short-circuited Pt(001)/BaTiO3(001)/Pt(001) capacitor with a tetragonal P4mm film, 17 cation planes thick, ending in TiO2, fcc Pt strained to fit the film, abrupt single-domain model, with Nb in place of all the outermost cations at its top interface, polarized toward the top interface, at the interface that the polarization points toward / r2SCAN+rVV10 (remark: not checked against measurements) / interfacial separation (outermost film cations to first electrode plane) 2.49 angstrom / first-layer buckling of the electrode 0.15 angstrom / net Bader charge on the half of the electrode adjacent to the interface -2.65 e/nm² / avg. Bader charge, outermost film O -1.23 e / z(outermost O) − z(outermost cations) in the film (z pointing outward) -0.37 angstrom
a shorted capacitor of wurtzite GaN (0001) between VO2-ended SrVO3(001) electrodes, 8 cation planes thick, cubic perovskite SrVO3 strained to fit the film, abrupt single-domain model, at the interface that the polarization points toward / r2SCAN+rVV10 (remark: not checked against measurements; an electrode reconstructed) / interfacial separation (outermost film cations to first electrode plane) 2.13 angstrom / first-layer buckling of the electrode 0.47 angstrom / net Bader charge on the half of the electrode adjacent to the interface -3.10 e/nm² / avg. Bader charge, outermost film N -1.60 e / z(outermost N) − z(outermost cations) in the film (z pointing outward) -0.54 angstrom
short-circuited TiN(111)/ZrO2(001)/TiN(111) capacitor with a polar Pca2_1 film and Ti-terminated electrodes, 8 cation planes thick, rock-salt TiN strained to fit the film, abrupt single-domain model, polarization counted from cubic fluorite, with 1/2 O removed and 1/2 N added for each outermost cation at its top interface, polarized away from the top interface, at the interface that the polarization points toward / r2SCAN+rVV10 (remark: not checked against measurements; the film reconstructed here) / interfacial separation (outermost film cations to first electrode plane) 2.60 angstrom / first-layer buckling of the electrode 0.29 angstrom / net Bader charge on the half of the electrode adjacent to the interface 5.71 e/nm² / avg. Bader charge, outermost film O -1.42 e / z(outermost O) − z(outermost cations) in the film (z pointing outward) 1.53 angstrom
polar o-phase (Pca21) Hf0.5Zr0.5O2(001) with TiC(110) top and bottom contacts shorted together, 8 cation planes thick, ordered alloy, rock-salt TiC strained to fit the film, single domain, polarization counted from cubic fluorite, at the interface that the polarization points away from / r2SCAN+rVV10 (remark: not checked against measurements; an electrode reconstructed; an interface reacted; the film reconstructed here) / interfacial separation (outermost film cations to first electrode plane) 2.36 angstrom / first-layer buckling of the electrode 0.64 angstrom / net Bader charge on the half of the electrode adjacent to the interface 2.51 e/nm² / avg. Bader charge, outermost film O -1.30 e / z(outermost O) − z(outermost cations) in the film (z pointing outward) 1.23 angstrom
w-Ga0.67Sc0.33N(0001) capacitor (Ta(110) electrodes, shorted, V = 0), 8 cation planes thick, ordered alloy with zigzag chains of the rarer cation, bcc Ta strained to fit the film, single domain, at the interface that the polarization points toward / r2SCAN+rVV10 (remark: not checked against measurements; the electrode is strained by up to 6.4%; an interface reacted; the film reconstructed here) / interfacial separation (outermost film cations to first electrode plane) 2.18 angstrom / first-layer buckling of the electrode 0.64 angstrom / net Bader charge on the half of the electrode adjacent to the interface 9.83 e/nm² / avg. Bader charge, outermost film N -1.71 e / z(outermost N) − z(outermost cations) in the film (z pointing outward) 3.22 angstrom
short-circuited HfN(111)/ZrO2(001)/HfN(111) capacitor with a polar Pca2_1 film and N-terminated electrodes, 8 cation planes thick, rock-salt HfN strained to fit the film, abrupt single-domain model, polarization counted from cubic fluorite, at the interface that the polarization points toward / r2SCAN+rVV10 (remark: not checked against measurements; an electrode reconstructed; the film reconstructed here) / interfacial separation (outermost film cations to first electrode plane) 2.36 angstrom / first-layer buckling of the electrode 1.30 angstrom / net Bader charge on the half of the electrode adjacent to the interface -1.95 e/nm² / avg. Bader charge, outermost film O -1.29 e / z(outermost O) − z(outermost cations) in the film (z pointing outward) 0.21 angstrom
a shorted capacitor of polar (Pca21) Hf0.5Zr0.5O2 (001) between Ti-ended TiN(111) electrodes, 8 cation planes thick, ordered alloy, rock-salt TiN strained to fit the film, abrupt single-domain model, polarization counted from cubic fluorite, with Ta in place of the metal of the electrode's first plane at its top interface, polarized toward the top interface, at the interface that the polarization points away from / r2SCAN+rVV10 (remark: not checked against measurements) / interfacial separation (outermost film cations to first electrode plane) 2.79 angstrom / first-layer buckling of the electrode 0.17 angstrom / net Bader charge on the half of the electrode adjacent to the interface 5.85 e/nm² / avg. Bader charge, outermost film O -1.40 e / z(outermost O) − z(outermost cations) in the film (z pointing outward) 1.69 angstrom
t-PbTiO3(001) (space group P4mm) between Co-terminated CoAl(001) electrodes in short circuit, 16 cation planes thick, ending in TiO2 below and PbO above, CsCl-type CoAl strained to fit the film, abrupt single-domain model, polarized toward the top interface, at the interface that the polarization points toward / r2SCAN+rVV10 (remark: not checked against measurements) / interfacial separation (outermost film cations to first electrode plane) 2.21 angstrom / first-layer buckling of the electrode 0.33 angstrom / net Bader charge on the half of the electrode adjacent to the interface -0.29 e/nm² / avg. Bader charge, outermost film O -1.19 e / z(outermost O) − z(outermost cations) in the film (z pointing outward) -0.04 angstrom
t-PbZr0.5Ti0.5O3(001) (space group P4mm) between Rh-terminated RhAl(001) electrodes in short circuit, 16 cation planes thick, ending in (Zr,Ti)O2 below and PbO above, ordered alloy, CsCl-type RhAl strained to fit the film, abrupt single-domain model, polarized away from the top interface, at the interface that the polarization points toward / r2SCAN+rVV10 (remark: not checked against measurements; the electrode is strained by up to 5.2%) / interfacial separation (outermost film cations to first electrode plane) 1.90 angstrom / first-layer buckling of the electrode 0.01 angstrom / net Bader charge on the half of the electrode adjacent to the interface -1.03 e/nm² / avg. Bader charge, outermost film O -1.23 e / z(outermost O) − z(outermost cations) in the film (z pointing outward) -0.30 angstrom